When Fe2Pt3Co (C2/m) is calculated with N12, the density of states within about 0.2 eV of the Fermi level is 0.867 states/eV per atom, the spin polarisation near the Fermi level is -57.54 % and the largest spin moment on one atom is 2.807 μB.
We ran SevenNet-0 (machine-learned potential) on CaMgO2 (P3121) and found that its volume is 14.3 Å³ per atom.
We ran r2SCAN on MgAg6Al (P4/mmm) and found that its volume is 17.0 Å³ per atom.
When LaPd2Al (R-3m) is calculated with SCAN+rVV10, the density of states within about 0.2 eV of the Fermi level is 0.528 states/eV per atom and the mean Fermi velocity is 5.561 10⁵ m/s.
When TiCrN (P4/nmm) is calculated with HSE06, the density of states within about 0.2 eV of the Fermi level is 0.384 states/eV per atom, the shear modulus (Hill average) is 165.1 GPa, the Young's modulus (Hill average) is 417.0 GPa, the elastic constant C11 is 538.7 GPa, the elastic constant C12 is 121.2 GPa and the elastic constant C13 is 221.2 GPa.
When CaCdOS (P63mc) is calculated with PBEsol, the elastic Debye temperature is 324.3 K.
We ran WC on LiZnAs (P63/mmc) and found that its energy of formation is -0.40 eV per atom.
When KLuTe2 (R-3m) is calculated with PBEsol, the elastic Debye temperature is 187.3 K.
When Ca2SnGeSe4 (P2/m) ((001) biaxial strain, ε = -1.5%) is calculated with MACE-MPA-0 (machine-learned potential) (remark: without LO-TO splitting), the top optical phonon is 203 cm⁻¹.
When chalcopyrite AgInSe2 (I-42d) (-4.5% uniaxial strain along [110]) is calculated with HSE06, the mean transverse strain is 1.559 %.
When SrMg6In2 (P4/mmm) is calculated with SCAN, the volume is 25.5 Å³ per atom.
When TiNbGa2As2 (P4mm) is calculated with HSE06, the bulk modulus is 126 GPa.
We ran PBEsol on ScInAuAl (Pmmm) (on the lattice of ScInGaAl) and found that its density of states within about 0.2 eV of the Fermi level is 0.435 states/eV per atom.
We ran HSE12s on MgZn4Se3Te2 (Cm) ((001) biaxial strain, ε = -2%) and found that its computed smallest direct gap is 2.315 eV.
We ran HSEsol+SOC on BaAsF (Cmcm) and found that its lowest optical phonon at the zone centre (negative if imaginary) is 75.17 cm⁻¹.
We ran PBEsol+U on Cs2CdZnF6 (Fm-3m) and found that its volume is 16.2 Å³ per atom.
We ran r2SCAN on BiAuOSe (Cmme) (lattice fixed to that of YAuOSe) and found that its mean distance to the nearest neighbour is 2.417 Å and its mean distance from the Bi site to its 4 nearest neighbours is 2.334 Å.
We ran PET-OMat-S (machine-learned potential) on MoB3 (C2/m) and found that its volume is 8.6 Å³ per atom.
When GaAl5SbAs5 (P3m1) ((0001)-plane biaxial strain: -4.5%, cell clamped out of plane) is calculated with r2SCAN, the computed band gap is 0.38 eV.
When LiHf2Ti (P4/mmm) is calculated with HISS (remark: without LO-TO splitting), the top optical phonon is 385 cm⁻¹.
When Rb2KAu3Bi2 (R-3m) is calculated with r2SCAN, the computed smallest direct gap is 1.456 eV.
When RhClI2 (C2/m) is calculated with rVV10, the computed band gap is 0.64 eV.
When Cu3TaSe3Te (R3m) is calculated with PBEsol, the volume is 22.7 Å³ per atom.
We ran LDA on Mn2AlGe (I4mm) and found that its volume is 12.7 Å³ per atom.